First-principles data

Sb2SSeTe (space group R3m), -2.25% biaxial strain in the (0001) plane by PET-MAD-S 1.6+D3(BJ) (machine-learned potential) (remark: without LO-TO splitting) -> highest Γ-point phonon frequency 216 cm-1
GeSn5N8 (space group #82) by PET-OMat-S (machine-learned potential) -> heat of formation 0.24 eV per atom
Ni2SSe (space group P-4m2) by DFT-r2SCAN -> near-Fermi-level density of states (DOS, window half-width ≈ 0.4 eV) 1.018 states/eV per atom
Pb2SSe (space group #123), +1% uniaxial strain along [001] by DFT-PBEsol (remark: without LO-TO splitting) -> highest Γ-point phonon frequency 92 cm-1
TiAl (space group P4/nmm), +1% uniaxial strain along [110] by RPBE -> mean atomic volume 17.0 Å³/atom
MgScAlO4 (space group #160), +0.5% biaxial strain in the (0001) plane by DFT-PBEsol -> mean atomic volume 10.9 Å³/atom
ZnSiN2 (zinc silicon nitride) (space group #160), at 10 GPa by DFT-PBEsol -> orientationally averaged effective hole mass (harmonic average) 0.636 m0
CoNiO2 (space group #166), +2.4% biaxial strain in the (11-20) plane, other dimensions held by DFT-PBEsol -> total magnetic moment per atom 0.25 μ_B/atom
LiICl2 (space group #166), at 4.5 GPa by PBE+D3(BJ) -> volumetric strain -21.33 %
TiPd6Ge3Si3 (space group P3m1) by DFT-r2SCAN (remark: not the ground state; doubtful: it includes the strain energy of another functional's geometry) -> heat of formation -0.31 eV per atom
YScInN3 (space group #107) by PET-OMAD-S (machine-learned potential) -> mean atomic volume 12.7 Å³/atom
Cd3GaN (space group Pm-3m) by DFT-r2SCAN -> calculated E_g 0.00 eV